Simulation summary

Within r2SCAN on HSE06 geometries, As replacing N neighboring Mg replacing Ga in wurtzite gallium(III) nitride (charge 0, spin 1/2, about C3v symmetry, nucleus: N with 4 Ga at 1.94 to 1.96 Å, 3.32 Å from the atom with the most spin, mean of 3 alike) is found to have a ¹⁴N quadrupole coupling constant e²qQ/h of 0.42 MHz and a ∫(ρ↑ − ρ↓) dV over the atom's Voronoi cell of 0.049 electrons.